First-principles data

strontium tin oxide Sr2SnO4 (P21/m) / r2SCAN+rVV10 / formation energy: -2.48 eV per atom
Au2SnSb2 (C2/m) / optPBE-vdW / N(E) within ~0.4 eV of E_F: 0.489 states/eV per atom
Mg4Mn4Sn2SiGe (Imm2) / DFT-r2SCAN / net magnetic moment μ: 1.20 μ_B/atom
intermetallic TiTaMo2 (F-43m) / DFT-PBEsol (remark: without LO-TO splitting) / top zone-centre optical mode: 270 1/cm
GeHfN2O (Cm) / LAK / cell volume per atom: 17.8 Å3/atom
scandium aluminum boride ScAl2B6 (P6/mmm) / TM / N(E) within ~0.2 eV of E_F: 0.178 states/eV per atom
cesium tantalum bismuth oxide Cs3Ta2BiO9 (P-3m1) / optB88-vdW (remark: doubtful: it includes the strain energy of another functional's geometry) / formation energy: -2.23 eV per atom
Y2La2ON3 (Pm) / DFT-PBEsol (remark: without LO-TO splitting) / top zone-centre optical mode: 494 1/cm
GeSi2 (I-4m2) / SCAN / cell volume per atom: 20.9 Å3/atom
MgCd2STe2 (P3m1) / PBEsol+SOC / frequency of the lowest Γ-point optical mode (negative values denote imaginary frequencies): 25.64 1/cm
intermetallic NbW (Pm-3m) / DFT-r2SCAN / resistivity ρ at 300 K: 4.7 μΩ·cm
strontium calcium telluride SrCaTe2 (P4/mmm) / DFT-r2SCAN / cell volume per atom: 35.3 Å3/atom
Fe3Ni3Sb2As (P-6) / DFT-r2SCAN (remark: not the ground state) / lattice parameter a: 6.179 Å / c-axis lattice parameter: 4.029 Å / ρ: 8.252 g/cm3 / mean NN distance: 2.411 Å
Sn4S3O3 (Cm) / r2SCAN+rVV10 / formation energy: -0.99 eV per atom
intermetallic Ni2CuZn5 (I4/mmm) / r2SCAN+rVV10 / N(E) within ~0.2 eV of E_F: 0.382 states/eV per atom
GeSeSO8 (Cm) / DFT (LDA) / formation energy: -1.12 eV per atom